DFT results

orthorhombic CaMg2Te3 in Immm
functional: MACE-MPA-0 (machine-learned potential)
frequency of the lowest Γ-point optical mode (negative values denote imaginary frequencies): 29.07 cm-1

ZnInNO in Pmc21
functional: r2SCAN
frequency of the lowest Γ-point optical mode (negative values denote imaginary frequencies): 78.54 cm-1

monoclinic Te4TiZr in P2/m
functional: HSE06+D3(BJ)
frequency of the lowest Γ-point optical mode (negative values denote imaginary frequencies): 61.96 cm-1

orthorhombic Al2PtRu in Pmmm
functional: PBEsol
frequency of the lowest Γ-point optical mode (negative values denote imaginary frequencies): 110.0 cm-1
phonon contribution to the basal-plane electrical resistivity at room temperature: 8.406 uOhm cm
phonon-limited electrical resistivity ρ_c at room temperature: 6.158 uOhm cm
electron-phonon coupling strength λ: 0.252
mean free path l_e of conduction electrons at room temperature: 31.10 nm

trigonal BiSe3Si in P-31m
functional: rVV10
frequency of the lowest Γ-point optical mode (negative values denote imaginary frequencies): 23.36 cm-1

tetragonal AuNiZn4 in P4/mmm
functional: r2SCAN
frequency of the lowest Γ-point optical mode (negative values denote imaginary frequencies): 73.53 cm-1

D022 TaAl3 in I4/mmm, +0.75% shear strain between [100] and [001]
functional: r2SCAN
frequency of the lowest Γ-point optical mode (negative values denote imaginary frequencies): 164.7 cm-1

rhombohedral Be2Cd2HgS5 in R3m
functional: MACE-MPA-0 (machine-learned potential)
frequency of the lowest Γ-point optical mode (negative values denote imaginary frequencies): 23.51 cm-1

GaAlP2 in R-3m, +1% biaxial strain in the (0001) plane
functional: SOGGA
frequency of the lowest Γ-point optical mode (negative values denote imaginary frequencies): 54.58 cm-1

tetragonal AuNi in P4/nmm, at 6 GPa
functional: r2SCAN
frequency of the lowest Γ-point optical mode (negative values denote imaginary frequencies): 79.83 cm-1

double perovskite Ca2LaO6Ta
functional: r2SCAN
frequency of the lowest Γ-point optical mode (negative values denote imaginary frequencies): -26.00 cm-1
mean high-frequency relative permittivity: 4.150
mean long-wavelength refractive index: 2.037

orthorhombic In4P3Sb in Amm2, +1.5% biaxial strain parallel to (100)
functional: GFN1-xTB (tight binding)
frequency of the lowest Γ-point optical mode (negative values denote imaginary frequencies): -28.90 cm-1

hexagonal Al2CaPt3 in P6/mmm
functional: PET-OMat-S (machine-learned potential)
frequency of the lowest Γ-point optical mode (negative values denote imaginary frequencies): 29.37 cm-1

rhombohedral C3GePb3Sn in R3m
functional: r2SCAN
frequency of the lowest Γ-point optical mode (negative values denote imaginary frequencies): 28.05 cm-1

orthorhombic O5Ta2 in Pmmn, -2% biaxial strain parallel to (001)
functional: r2SCAN
frequency of the lowest Γ-point optical mode (negative values denote imaginary frequencies): 22.37 cm-1
isotropic average of the lattice thermal conductivity tensor at room temperature: 8.144 W/m·K
direction-averaged lattice contribution to the thermal conductivity at room temperature with every element isotopically pure: 8.149 W/m·K
experiment: O5Ta2 (phase not stated): thermal conductivity 0.2 W/(m K) (thin film coating, photothermal displacement)

orthorhombic CdHg2Se2Te in Cmc2_1
functional: PBEsol
frequency of the lowest Γ-point optical mode (negative values denote imaginary frequencies): 20.72 cm-1
isotropic average of the lattice thermal conductivity tensor at room temperature: 0.844 W/m·K
direction-averaged lattice contribution to the thermal conductivity at room temperature with every element isotopically pure: 0.846 W/m·K

tetragonal BiLi3S4 in I-42m
functional: PBEsol
frequency of the lowest Γ-point optical mode (negative values denote imaginary frequencies): 82.70 cm-1

monoclinic GeS4Sn3 in Pm
functional: r2SCAN+rVV10
frequency of the lowest Γ-point optical mode (negative values denote imaginary frequencies): 42.71 cm-1

KGaO2 in P63/mmc
functional: PBEsol
frequency of the lowest Γ-point optical mode (negative values denote imaginary frequencies): 67.40 cm-1
mean high-frequency relative permittivity: 3.800
mean long-wavelength refractive index: 1.949
birefringence (n_e − n_o): -0.111

phi-AgIn2, -3% biaxial strain parallel to (110)
functional: PBEsol
frequency of the lowest Γ-point optical mode (negative values denote imaginary frequencies): 50.02 cm-1

tetragonal F2Sr2Te2Zn in P-4m2, +2.4% biaxial strain parallel to (100)
functional: r2SCAN
frequency of the lowest Γ-point optical mode (negative values denote imaginary frequencies): 60.60 cm-1
mean high-frequency relative permittivity: 5.125
mean long-wavelength refractive index: 2.264

rhombohedral BaLa2O6Zr in R3
functional: SevenNet-l3i5 (machine-learned potential)
frequency of the lowest Γ-point optical mode (negative values denote imaginary frequencies): 79.79 cm-1

rhombohedral Al2N5Sc2Y in R3m, +1.5% biaxial strain parallel to (0001)
functional: HSE06
frequency of the lowest Γ-point optical mode (negative values denote imaginary frequencies): 113.0 cm-1

MgHgSe2 in I-42d, +2% uniaxial strain along [001]
functional: PET-OMat-S (machine-learned potential)
frequency of the lowest Γ-point optical mode (negative values denote imaginary frequencies): 30.49 cm-1